GaSc3C [Pm-3m, cubic], free carriers (electrons) by HSE06 + spin-orbit coupling => Seebeck coefficient at 600 K and a carrier concentration of 1e+18 cm⁻³ -26 uV/K, Seebeck coefficient at 600 K and a carrier concentration of 1e+19 cm⁻³ -29 uV/K, Seebeck coefficient at 600 K and a carrier concentration of 1e+20 cm⁻³ -45 uV/K, Seebeck coefficient at 600 K and a carrier concentration of 1e+21 cm⁻³ -62 uV/K
Ho2O2S [P-3m1, trigonal], free carriers (electrons) by r2SCAN + spin-orbit coupling => Seebeck coefficient at 600 K and a carrier concentration of 1e+18 cm⁻³ -592 uV/K, Seebeck coefficient at 600 K and a carrier concentration of 1e+19 cm⁻³ -395 uV/K, Seebeck coefficient at 600 K and a carrier concentration of 1e+20 cm⁻³ -206 uV/K, Seebeck coefficient at 600 K and a carrier concentration of 1e+21 cm⁻³ -76 uV/K
t-NbLaO4, hole carriers by r2SCAN + spin-orbit coupling => Seebeck coefficient at 600 K and a carrier concentration of 1e+18 cm⁻³ 832 uV/K, Seebeck coefficient at 600 K and a carrier concentration of 1e+19 cm⁻³ 634 uV/K, Seebeck coefficient at 600 K and a carrier concentration of 1e+20 cm⁻³ 436 uV/K, Seebeck coefficient at 600 K and a carrier concentration of 1e+21 cm⁻³ 237 uV/K
Ga2ZnSe4 [P-42m, tetragonal], free carriers (electrons) by HSE06 + spin-orbit coupling => Seebeck coefficient at 600 K and a carrier concentration of 1e+18 cm⁻³ -362 uV/K, Seebeck coefficient at 600 K and a carrier concentration of 1e+19 cm⁻³ -182 uV/K, Seebeck coefficient at 600 K and a carrier concentration of 1e+20 cm⁻³ -94 uV/K
AsOF3 [P1, triclinic], hole carriers by r2SCAN + spin-orbit coupling => Seebeck coefficient at 600 K and a carrier concentration of 1e+18 cm⁻³ 768 uV/K, Seebeck coefficient at 600 K and a carrier concentration of 1e+19 cm⁻³ 570 uV/K, Seebeck coefficient at 600 K and a carrier concentration of 1e+20 cm⁻³ 372 uV/K, Seebeck coefficient at 600 K and a carrier concentration of 1e+21 cm⁻³ 177 uV/K
K2MgB4N4H20 [I41/a], electrons by r2SCAN + spin-orbit coupling => Seebeck coefficient at 600 K and a carrier concentration of 1e+18 cm⁻³ -591 uV/K, Seebeck coefficient at 600 K and a carrier concentration of 1e+19 cm⁻³ -393 uV/K, Seebeck coefficient at 600 K and a carrier concentration of 1e+20 cm⁻³ -203 uV/K, Seebeck coefficient at 600 K and a carrier concentration of 1e+21 cm⁻³ -44 uV/K
SrC2-II, free carriers (electrons) by r2SCAN + spin-orbit coupling => Seebeck coefficient at 600 K and a carrier concentration of 1e+18 cm⁻³ -518 uV/K, Seebeck coefficient at 600 K and a carrier concentration of 1e+19 cm⁻³ -322 uV/K, Seebeck coefficient at 600 K and a carrier concentration of 1e+20 cm⁻³ -142 uV/K
NbCaO4 [P-1, triclinic], free carriers (electrons) by r2SCAN + spin-orbit coupling => Seebeck coefficient at 600 K and a carrier concentration of 1e+18 cm⁻³ -755 uV/K, Seebeck coefficient at 600 K and a carrier concentration of 1e+19 cm⁻³ -557 uV/K, Seebeck coefficient at 600 K and a carrier concentration of 1e+20 cm⁻³ -359 uV/K, Seebeck coefficient at 600 K and a carrier concentration of 1e+21 cm⁻³ -165 uV/K